First-principles data

With GGA-PBE, we obtain for orthorhombic ordered GaP0.75As0.25 [Amm2] (at 1.5 GPa) (remark: doubtful) a mean electronic relative permittivity of 11.16 and a long-wavelength refractive index (mean over directions) of 3.340.